Calculated properties

Calculations on Zr4AuC2As [P-6m2, no. 187] with r²SCAN yield an avg. Bader vol. (Zr) of 13.2 Å³, an avg. Bader vol. (Au) of 27.1 Å³, an avg. Bader vol. (C) of 15.4 Å³ and an avg. Bader vol. (As) of 23.4 Å³. With r²SCAN, we obtain for Zr6Nb2O17 [C2, no. 5] an average Zr Bader charge of 2.69 e, an average Nb Bader charge of 2.88 e and an average O Bader charge of -1.29 e. With r2SCAN+rVV10, we obtain for AsSe2 [P2_1, no. 4] an effective electron mass in the b direction of 0.19 m0, a CB effective mass me* at 13° from the a* direction of 1.4 m0 and an electron mass 13° off the c-axis of 1.8 m0. Calculations on TlSc(SO4)2 [C2/m, no. 12] with r²SCAN yield a b-axis hole mass mh,b of 2.6 m0, an effective hole mass 10° away from the [10−1] direction of 6.1 m0 and an effective hole mass 8° away from the [101] direction of 34 m0.